r2SCAN predicts that the ZnO(10-10)–VSb2 interface has an interfacial energy σ of 0.27 J/m^2.
r2SCAN gives the ZnO(0001)–LaC2 interface an interfacial energy σ of -2.60 J/m^2.
r2SCAN predicts that the GaSb(100)–Cu interface has an interfacial energy σ of 0.94 J/m^2.
r2SCAN predicts that the Si(100)–Zr5Ge3 interface has an interfacial energy σ of 0.44 J/m^2.
r2SCAN predicts that the AlN(0001)–Ti2N interface has an interfacial energy σ of 1.00 J/m^2.
r2SCAN gives TaC on ZnO(0001) an interfacial energy σ of -1.27 J/m^2.
r2SCAN predicts that the Si(110)–Ru2Si interface, with Bi segregated at the interface has an interfacial energy σ of 0.02 J/m^2.
r2SCAN predicts that the Ge(100)–YB2 interface has an interfacial energy σ of 0.42 J/m^2.
r2SCAN gives GdSi on AlP(001) an interfacial energy σ of -0.03 J/m^2.
r2SCAN predicts that the Si(100)–Pd2B interface has an interfacial energy σ of 0.04 J/m^2.
r2SCAN gives the GaN(0001)–YZn interface an interfacial energy σ of -0.22 J/m^2.
r2SCAN gives WN on Si(001) an interfacial energy σ of -1.77 J/m^2.
r2SCAN gives the CdS(0001)–LaRh3 interface an interfacial energy σ of -0.70 J/m^2.
r2SCAN gives the AlN(000-1)–VPt interface an interfacial energy σ of 2.07 J/m^2.
r2SCAN predicts that the CdTe(001)–TiAl interface has an interfacial energy σ of 0.50 J/m^2.
r2SCAN predicts that the ZnS(001)–HfPt3 interface has an interfacial energy σ of 1.51 J/m^2.